perovskite-type SrTiO<sub>3</sub> in which zinc replaces 1 of the titanium atoms and lanthanum replaces 2 of the strontium atoms in 8 formula units (lowest-energy config. found, stress = 0, SG P1, pseudocubic a ≤ b ≤ c) was studied in DFT-PBEsol (remark: the same calculation in PBEsol on the r2SCAN+rVV10 structure missed its lab check), where its optical permittivity along a equals 5.87, its optical permittivity along b equals 5.93 and its optical permittivity along c equals 5.87.
The band of the symmetric N-H stretch of NH2 bonded to Si (one mode per cell) at the reacting site after the step NH3(g) → NH2* + H* (at the two atoms of one dimer (bare Si and bare Si)) on clean Si(001)-(2×1) surface (cell area 2.4 nm²) was studied in DFT-PBEsol (remark: the product may have lower forms), where its mean length of the stretching bonds equals 1.020 Å.
A Zn atom (neighbours O at 1.90, 1.94, 1.98 and 2.07 Å; nearest metal Zn at 2.92 Å) in amorphous 1:1:2 indium-gallium-zinc oxide (pristine, quenched model 2) was studied in DFT-r2SCAN (remark: not checked against measurements; a learned potential made the glass), where its initial-state Zn 1s binding-energy shift (relative to its element's mean in the defect-free film) equals -0.51 eV.
wurtzite GaN with 16.7% Dy on the cation sublattice (fully relaxed Ga<sub>40</sub>Dy<sub>8</sub>N<sub>48</sub> supercell, one special quasi-random structure) was studied in DFT-HSE06 (remark: not checked against measurements), where its static permittivity perpendicular to c (at fixed strain) equals 10.22 and its static permittivity along c (at fixed strain) equals 12.09.
Within rev-vdW-DF2, atomic I adsorbed on Mo/N-terminated β-Mo2N(001) (remark: this method missed its lab check) is found to have an adsorption energy (negative if bound) of -3.82 eV and a formation energy (against HI(g) and H2(g)) of -2.70 eV.
Co on B's site in TaB2 [P6/mmm] was studied in optB86b-vdW on r²SCAN geometries (remark: not checked against measurements), where its solution energy (against bulk Co and bulk B) equals -0.56 eV.
Within r²SCAN on HSE06 geometries, Al on Zn's site next to a vacancy of Zn in wurtzite ZnO [P63mc] (charge 0, spin 1/2, about C1 symmetry, nucleus: O with 4 Zn at 1.96 to 1.99 Å, 3.0 Å from the atom with the most spin) is found to have a quadrupole coupling eQVzz/h of ¹⁷O of -0.64 MHz and a net spin on the atom (in its Voronoi cell) of 0.043 electrons.
The S<sub>As</sub> defect in cubic boron monoarsenide (each chemical potential set to the energy per atom of the pure element) was studied in DFT-HSE06 (remark: not checked against measurements), where its formation energy with Fermi level in mid gap equals 1.14 eV, its most stable charge with Fermi level in mid gap equals 1 e, its formation energy with Fermi level at valence band top (charge +1) equals 0.22 eV and its formation energy with Fermi level at valence band top (charge 0) equals 1.94 eV.
gaseous OSiMe3 (name: trimethylsiloxyl radical) was studied in ωB97M-V//ωB97X-D3(BJ), where its adiabatic electron affinity equals 2.89 eV.
Within RPBE on r²SCAN geometries, a struck O lattice atom in silicon(IV) oxide (SiO<sub>2</sub>) (180-atom α-quartz-type supercell at 0 K, 20.6 eV transferred to a primary knock-on atom with 2 bonded Si neighbors, impulse tilted approx. 3° from [000-1] and 45° from the direction toward one of them, Si atom at forward distance 1.1 Å and perpendicular distance 1.2 Å, individual trajectory) (remark: not checked against measurements) is found to have a potential energy over the perfect crystal's (at the trajectory's highest frame) of 15.36 eV.
Within rev-vdW-DF2, the CH<sub>3</sub>CCH<sub>2</sub>/Mo(110) adsorption system (remark: some starts fell apart, so it may be short-lived) is found to have a net Bader charge on the adsorbate of -0.98 e, a work function change on adsorption (one adsorbate per 1.12 nm²) of -0.48 eV and a highest harmonic wavenumber of the adsorbate of 2976 cm-1.
the second intermediate in the aqueous cleavage of the Si-Si bond of SiH2(OH)-Si(SiH3)3 (a cluster model of silicon) by OH⁻ (3 further explicit waters, etchant at 1 mol/L, associative path; at this point: with the bond broken and a new group on the center) was studied in B3LYP-D4/C-PCM, where its Si-Si distance (bond to the leaving group) equals 4.160 Å.
The (Sn<sub>Ga</sub> + H<sub>i</sub>) complex in indium gallium zinc oxide (InGaZnO<sub>4</sub>) [P2/m] (ordered cations, spin moment of 1 μB in the +1 charge state and 0 μB in the 0 charge state, with the +1 state in a metastable geometry) was studied in HISS (remark: one charge is never the lowest (negative U); the pair isn't bound at some charges; such values missed their lab check), where its relaxation energy (charge +1, from the geometry of charge 0) equals 1.38 eV and its relaxation energy (charge 0, from the geometry of charge +1) equals 2.00 eV.
Within DFT-HSE06, the La<sub>Zr</sub> defect in monoclinic zirconium oxide [P2<sub>1</sub>/c] (charge 0, spin 1/2, about C1 symmetry, nucleus: Zr with 7 O at 2.01 to 2.34 Å, 2.12 Å from the atom with the most spin) (remark: a lower, rearranged state exists) is found to have a quadrupole coupling eQVzz/h of ⁹¹Zr of -44.3 MHz, a field-gradient asymmetry η of 0.13, a net spin on the atom (in its Voronoi cell) of -0.015 electrons, a net s spin on the atom (in its PAW sphere) of -0.002 electrons and a net d spin on the atom (in its PAW sphere) of -0.011 electrons.
The mean spectrum of 8 random O atoms in amorphous Ga<sub>2</sub>O<sub>3</sub> (a-Ga<sub>2</sub>O<sub>3</sub>) (non-defective cell, melt-quench realization 3, spectrum broadened by 1 eV, photon energies calibrated using the experimental ZnO peak) was studied in r²SCAN with a full core hole (remark: not checked against measurements; a learned potential made the glass), where its peak cross-section of the O K-edge absorption (1st of 2 peaks) equals 1.06 Mb and its peak cross-section of the O K-edge absorption (2nd of 2 peaks) equals 0.88 Mb.
Within rev-vdW-DF2, CH<sub>3</sub>C(O)CH<sub>2</sub>O* dissociation to CH<sub>3</sub>C(CH<sub>2</sub>)O* + O* at the (111) surface of copper (remark: this method missed its lab check) is found to have an activation barrier from the adsorbed reactant of 0.99 eV.
gas-phase dissociative attachment (e + Ga(CF<sub>3</sub>)<sub>3</sub> → CF<sub>3</sub> + Ga(CF<sub>3</sub>)<sub>2</sub>⁻) was studied in r²SCAN-D4//ωB97X-D3(BJ) (remark: not checked against measurements), where its thermochemical threshold energy at 0 K equals 0.05 eV.
An O atom (bonded to 1 In and 3 Ga; 3.56 Å from the defect) at interstitial H (charge +1; as a hydroxyl; nearest metals Ga at 2.4 Å, In at 2.4 Å, In at 2.7 Å, Zn at 2.8 Å and Zn at 3.0 Å) in amorphous In-Ga-Zn oxide (In:Ga:Zn = 2:1:2) was studied in LAK on r²SCAN geometries (remark: such values missed their lab check; a learned potential made the glass), where its quadrupole coupling C_Q of ¹⁷O equals 2.88 MHz.
Within B2GP-PLYP-D3(BJ)//ωB97X-D3(BJ), the gas-phase ion-pair formation e⁻ + SnMe2(vinyl) → SnMe(vinyl)⁺ + CH3⁻ + e⁻ (remark: not checked against measurements) is found to have a thermochemical threshold energy at 0 K of 9.23 eV.
the aqueous equilibrium [Co(C2H3N3)(H2O)5]²⁺ ⇌ [Co(C2H2N3)(H2O)5]⁺ + H⁺ (ligand, in any protonation state: 1,2,4-triazole) was studied in r²SCAN-D4/SMD//B3LYP-D4 with 12 explicit outer waters (remark: the same calculation in ωB97M-V/SMD missed its lab check; the method's mean absolute error on like measurements is 2.6 log units), where its pKa at 25 °C equals 4.0.
Within scalar-relativistic PBE0, a pair of neutral Ar and Bi atoms in vacuum (lowest-energy state found, with respect to the isolated atoms) (remark: not checked against measurements; lacks spin-orbit coupling, which matters here) is found to have an interaction energy (1.6 Å apart) of 21.48 eV, an interaction energy (1.8 Å apart) of 10.68 eV, an interaction energy (2 Å apart) of 5.566 eV, an interaction energy (2.2 Å apart) of 3.171 eV, an interaction energy (2.4 Å apart) of 2.086 eV and an interaction energy (2.6 Å apart) of 1.271 eV.
The ligand transfer O* + TiF4 → O-TiF3* + F*, which hands F to a top Hf atom (originally bonded to 5 O) on bare amorphous HfO2 (1.19 nm² cell) was studied in ωB97M-V//r²SCAN+rVV10 (remark: not checked against measurements; a higher saddle may lie on the way; one patch of a glass that a learned potential made), where its transition-state energy (relative to the separated reactants) equals -2.30 eV and its reverse barrier equals 0.02 eV.
Within r²SCAN+rVV10, the reaction O-H* + MoOCl4 → O-MoOCl3* + HCl on amorphous Al<sub>2</sub>O<sub>3</sub> with 7.2 OH/nm² (1.11 nm² supercell) (remark: not checked against measurements; one patch of a glass that a learned potential made; the slab has a lower form) is found to have a reaction energy (from the separated reactants to the separated products, with the surface annealed) of -1.30 eV.
Within DD-r²SCAN, the N<sub>Al</sub> defect in w-aluminium nitride (net magnetization 0 μB (q = 0), 1 μB (q = -1), metastable geometry for q = 0) (remark: a lower electronic state was found; such values missed their lab check) is found to have a vertical emission energy if radiative (electron capture at charge 0) of 2.67 eV, a vertical photoionization energy (electron release from charge -1) of 5.11 eV, a vertical emission energy if radiative (hole capture at charge -1) of 1.53 eV and a vertical photoionization energy (hole release from charge 0) of 3.98 eV.